According to r2SCAN, Ni1 Pd1 Pt1 [Cmcm] has a resistivity–mean free path product along the worst axis of 14.7 ×10⁻¹⁶ Ω m² and a spin polarization of the current of 30 %.